## a 6-layer stack of WSe2 in AbA BcB CaC AbA CaC AbA stacking, sites lettered from the bottom, anions in capitals
DFT (LDA) results
remark: not checked against measurements
separation of the closest atomic planes of layers 1 and 2 (numbered bottom to top): 3.076 angstrom
separation of the closest atomic planes of layers 2 and 3 (numbered bottom to top): 3.086 angstrom
separation of the closest atomic planes of layers 3 and 4 (numbered bottom to top): 3.088 angstrom
separation of the closest atomic planes of layers 4 and 5 (numbered bottom to top): 3.087 angstrom
separation of the closest atomic planes of layers 5 and 6 (numbered bottom to top): 3.079 angstrom

## 6-layer stack of BN in Ab Bc Ca Bc Ca Bc stacking, stacking notation starts at the bottom, capitals mark anions
DFT (LDA) results
remark: not checked against measurements
separation of the closest atomic planes of layers 1 and 2 (numbered bottom to top): 3.228 angstrom
separation of the closest atomic planes of layers 2 and 3 (numbered bottom to top): 3.232 angstrom
separation of the closest atomic planes of layers 3 and 4 (numbered bottom to top): 3.228 angstrom
separation of the closest atomic planes of layers 4 and 5 (numbered bottom to top): 3.228 angstrom
separation of the closest atomic planes of layers 5 and 6 (numbered bottom to top): 3.227 angstrom

## AbbA BaaB AbbA BaaB-stacked 4-layer GaSe, stacking notation starts at the bottom, capitals mark anions
r2SCAN+rVV10 results
separation of the closest atomic planes of layers 1 and 2 (numbered bottom to top): 3.321 angstrom
separation of the closest atomic planes of layers 2 and 3 (numbered bottom to top): 3.318 angstrom
separation of the closest atomic planes of layers 3 and 4 (numbered bottom to top): 3.321 angstrom

## 4L GaS (AbbA/CaaC/AbbA/BaaB), stacking notation starts at the bottom, capitals mark anions
optB86b-vdW results
remark: not checked against measurements
separation of the closest atomic planes of layers 1 and 2 (numbered bottom to top): 3.126 angstrom
separation of the closest atomic planes of layers 2 and 3 (numbered bottom to top): 3.121 angstrom
separation of the closest atomic planes of layers 3 and 4 (numbered bottom to top): 3.158 angstrom